First-principles data

According to SCAN, tetragonal MnSrSi2 (space group I4/mmm) has a net magnetic moment of 0.64 μB per atom. At the GGA-PBE level, a sheet of FeScCl6 (ε_biax = -1% in plane) shows a net magnetic moment of 0.62 μB per atom. According to r²SCAN, monoclinic NiCoFe2 (space group P2/m) has a net magnetic moment of 1.98 μB per atom. According to r²SCAN, tetragonal VTi3ZrN5 (space group I4mm) has a net magnetic moment of 0.17 μB per atom. According to HSE, orthorhombic V3HfO8 (space group Immm) has a net magnetic moment of 0.25 μB per atom. At the GGA-PBE level, La2FeAlO6 (space group P4/mmm) (remark: doubtful) shows a net magnetic moment of 0.25 μB per atom. According to GGA-PBEsol, tetragonal CoPtFeMn (space group P4mm) (biaxial ε_∥ = +2.4%, (100) plane) (remark: doubtful) has a net magnetic moment of 0.00 μB per atom. According to r²SCAN, orthorhombic NbNiO4 (space group Immm) (same cell size and shape as FeNbO4) has a net magnetic moment of 0.00 μB per atom. At the GGA-PBEsol level, cubic FeVSb (space group F-43m) (same cell size and shape as NbFeSb) shows a net magnetic moment of 0.00 μB per atom. According to r2SCAN+rVV10, tetragonal NiCo4Ru5 (space group P4/mmm) has a net magnetic moment of 1.28 μB per atom. According to r²SCAN, hexagonal VWS2Te2 (space group P-6m2) (same cell size and shape as WMoS2Te2) has a net magnetic moment of 0.17 μB per atom. At the GGA-PBE level, trigonal ZnCoOS (space group P3m1) (biaxial ε_∥ = -2.4%, (0001) plane) shows a net magnetic moment of 0.73 μB per atom.